DFT results

With r²SCAN+rVV10, we obtain for Ni(CO)4 adsorbed on silanol-terminated α-cristobalite SiO2(101), 4.9 single (non-geminal) silanols per nm² (undissociated, 0.61 molecules/nm²) a shortest H···O hydrogen-bond distance (surface O-H donor) of 2.27 Å.